Within LDA+SOC, Mo2SeTe3 (Pmm2) (remark: doubtful) is found to have a harmonic average of the effective mass of holes over crystal directions of 0.841 m_e.

Within PET-OMAD-S (machine-learned potential), the (100) surface of Zn5S2Se2Te (Imm2) (4.0 Å film) is found to have a γ$_{surf}$ of 0.33 J/m2.